PBEsol on HSE06 geometries run on c-indium(III) oxide, C_{O}-F_{O}, charge 0, spin 1/2, about C1 symmetry, nucleus: In with 4 O at 2.11 to 2.23 Å and 1 C at 2.17 Å, 2.17 Å from the atom with the most spin (remark: this charge is never the stable one; the isotropic part lacks core polarization) finished: ¹¹⁵In isotropic hyperfine constant = 19.0 MHz, ¹¹⁵In anisotropic HF coupling A_aniso (A∥ = A_iso + 2A_aniso) = 16.2 MHz
r2SCAN on HSE06 geometries run on monoclinic HfO2 (P21/c), In on Hf's site next to Nb on Hf's site, charge +1, spin 1/2, about C1 symmetry, nucleus: In with 7 O at 2.09 to 2.34 Å, part of the defect, 2.21 Å from the atom with the most spin (remark: the isotropic part lacks core polarization) finished: ¹¹⁵In isotropic hyperfine constant = -73.6 MHz, ¹¹⁵In anisotropic HF coupling A_aniso (A∥ = A_iso + 2A_aniso) = -1.69 MHz
PBEsol on HSE06 geometries run on cubic indium phosphide (#216), O_{P}-S_{P}, charge +1, spin 1/2, about Cs symmetry, nucleus: In with 1 O at 2.30 Å and 3 P at 2.57 to 2.59 Å, 3.74 Å from the atom with the most spin, mean of 2 alike (remark: this charge is never the stable one; the isotropic part lacks core polarization) finished: ¹¹⁵In isotropic hyperfine constant = 524 MHz, ¹¹⁵In anisotropic HF coupling A_aniso (A∥ = A_iso + 2A_aniso) = 20.6 MHz
DD-PBE0 on HSE06 geometries run on IGZO (#10), Li_{Zn}-W_{In}, Ga and Zn ordered in rows, charge +1, spin 1/2, on the In site with 6 O at a mean 2.19 Å, about C1 symmetry, nucleus: In with 6 O at 2.13 to 2.29 Å, 3.34 Å from the atom with the most spin (remark: sensitive to the k-mesh; the isotropic part lacks core polarization) finished: ¹¹⁵In isotropic hyperfine constant = 401 MHz, ¹¹⁵In anisotropic HF coupling A_aniso (A∥ = A_iso + 2A_aniso) = 5.93 MHz